NiPSe3 [R-3]
functional: r2SCAN+rVV10
net magnetization: 0.0 μ_B/atom